Simulation summary

monoclinic BaBe(PO4)F (Cc, no. 9) by the RPA on the bulk modulus (on r²SCAN's orbitals) => bulk modulus by the RPA 84 GPa
orthorhombic TaVB3 (Cmcm, no. 63) by the RPA on the bulk modulus (on r²SCAN's orbitals) => bulk modulus by the RPA 291 GPa